Simulation summary

| Formula | Symmetry | Theory | Result | observed |
|---|---|---|---|---|
| elpasolite Cs2KScCl6 | #225 | r2SCAN+rVV10 | mass density 2.96 g/cm^3; energy relative to competing phases -5 meV atom⁻¹; cohesion energy 3.94 eV atom⁻¹ | - |
| lead aluminate (PbAl2O4) | #40 | r2SCAN meta-GGA | mass density 5.42 g/cm^3; energy relative to competing phases 5 meV atom⁻¹; cohesion energy 5.77 eV atom⁻¹ | PbAl2O4 (P21): density 5640 kg/m³ |
| Hf2TcIr | #123 | r2SCAN meta-GGA | mass density 15.62 g/cm^3; energy relative to competing phases 24 meV atom⁻¹; cohesion energy 7.43 eV atom⁻¹; electronic density of states at the Fermi level N(EF) 0.27 per eV per atom | - |
| Ta2Sn | #62 | r2SCAN meta-GGA | mass density 14.10 g/cm^3; energy relative to competing phases 53 meV atom⁻¹; cohesion energy 6.35 eV atom⁻¹; electronic density of states at the Fermi level N(EF) 0.43 per eV per atom | - |